{"formula": "Ca₆SeTe₂S₃", "sg": "C2", "xc": "DFT (PBEsol)", "atomic volume [Å³ per atom]": 26}
{"formula": "Ca₂Ni₃CuSi₂", "sg": "P3m1", "xc": "PET-OMat-S (machine-learned potential)", "atomic volume [Å³ per atom]": 17}
{"formula": "NaICl2", "sg": "P63/mmc", "xc": "PET-OMAD-S (machine-learned potential)", "atomic volume [Å³ per atom]": 32}
{"formula": "MnSi2", "sg": "I4/mmm", "xc": "r2SCAN meta-GGA", "atomic volume [Å³ per atom]": 12}